| formula | theory | remark | F-Si distance in the transition state (breaking bond) [Å] | magnitude of the transition state's imaginary frequency (rigid slab) [cm-1] | net Bader charge on the adsorbate in the transition state [e] | zero-point correction to the forward barrier [eV] |
|---|---|---|---|---|---|---|
| SiClF* → SiCl* + F* on the Si-terminated (10-11) surface of hexagonal MoSi$_{2}$ | rev-vdW-DF2 | - | 1.75 | 46 | -0.40 | -0.02 |
| reaction SiClF$_{3}$* → SiClF$_{2}$* + F* on Ru/Si-terminated CsCl-type RuSi(110) | rev-vdW-DF2 | the saddle is mainly another motion than the bond's breaking | 1.66 | 98 | -0.43 | -0.04 |
| elementary step SiFI2* → SiI2* + F* at the Co/Si-terminated (100) surface of CoSi | rev-vdW-DF2 | - | 2.50 | 179 | -0.49 | -0.04 |
| dissociation of adsorbed SiH$_{2}$F into adsorbed SiH$_{2}$ and F on Mo(321) | rev-vdW-DF2 | - | 2.25 | 184 | -0.89 | -0.02 |
| the reaction SiF2* → SiF* + F* on Ni/Si-terminated NiSi(010) (axes b < a < c) | rev-vdW-DF2 | - | 1.73 | 74 | -0.15 | -0.02 |